[HSE06] C (space group Fd-3m), As on C's site next to interstitial C, charge 0, spin 1/2, about Cs symmetry, nucleus: C with 3 C at 1.33 to 1.45 Å and 1 As at 2.01 Å, part of the defect, 1.33 Å from the atom with the most spin (remark: its atoms moved far from the named sites): principal ¹³C hyperfine value (smallest in size) = -23.3 MHz, principal ¹³C hyperfine value (middle in size) = -24.8 MHz, principal ¹³C hyperfine value (largest in size) = -30.5 MHz, core-polarization part of the isotropic ¹³C hyperfine coupling = 2.56 MHz
[HSE06] 4H-carborundum, complex of Si-site Be and C-site Cl, 4H polytype, charge 0, spin 1/2, on the hexagonal site of C and the quasi-cubic site of Si, about C1 symmetry, nucleus: C with 4 Si at 1.86 to 1.90 Å, 4.38 Å from the atom with the most spin: principal ¹³C hyperfine value (smallest in size) = 25.8 MHz, principal ¹³C hyperfine value (middle in size) = 26.0 MHz, principal ¹³C hyperfine value (largest in size) = 28.8 MHz, core-polarization part of the isotropic ¹³C hyperfine coupling = -0.22 MHz